Compound & System & Theory & Remark & Quadrupole coupling C_Q of ¹¹⁵In [MHz] \\
\hline
amorphous InGaZnO$_{4}$ (a-InGaZnO$_{4}$) & In atom (bonded to 5 O; to 4 O without the defect; 2.91 Å from the defect) at an O vacancy holding two H (charge 0; as two H on metals; the missing O was bonded to 2 In and 1 Ga; nearest metals In at 2.0 Å, Ga at 2.0 Å, In at 2.9 Å, Ga at 3.6 Å and Ga at 3.9 Å) & LAK on r2SCAN geometries & such values missed their lab check, which had only other elements; a learned potential made the glass; includes a lasting rearrangement of the glass & 267 \\